Crystal; Space group; Case; Method; Remark; Result
luzonite Ga3AlAs4; P-43m; Sn on As's site, an ordered alloy; r²SCAN; -; "Bader charge on Sn for defect charge state q = +1 -0.24 e; Bader charge on Sn for defect charge state q = 0 -0.33 e; Bader charge on Sn for defect charge state q = -1 -0.61 e"
SnF4(001); -; top Sn atom (originally bonded to 6 F) carrying 4 H (the surface has 4 F fewer), 1.65 nm² cell; r2SCAN+rVV10; a state may be metastable; "Bader charge on Sn 1.90 e; total ligand charge by Bader partitioning -1.23 e; outward shift of the Sn atom -0.05 Å; bond length from the Sn atom to its nearest bonded surface atom 2.11 Å; number of unbroken bonds between the Sn atom and the surface 2"
ordered Mg0.125Zn0.875Se; F-43m; Sn substitutional on Mg (Sn(Mg)), an ordered alloy; r²SCAN; -; "Bader charge on Sn for defect charge state q = +2 1.31 e; Bader charge on Sn for defect charge state q = +1 1.08 e; Bader charge on Sn for defect charge state q = 0 0.91 e"
clean rutile SnO2(110) surface; -; top Sn atom (originally bonded to 5 O) carrying 1 SCH3 (the surface has 1 H on its O atoms), 1.29 nm² cell; r2SCAN+rVV10; sensitive to the slab's thickness; "Bader charge on Sn 2.40 e; total ligand charge by Bader partitioning -0.39 e; outward shift of the Sn atom 0.23 Å; bond length from the Sn atom to its nearest bonded surface atom 2.08 Å; number of unbroken bonds between the Sn atom and the surface 5"
gamma-InSe; R3m; Sn on Se's site, on the 3a site with 3 In neighbours at a mean 2.65 Å; r2SCAN+rVV10; -; Bader charge on Sn for defect charge state q = +2 0.95 e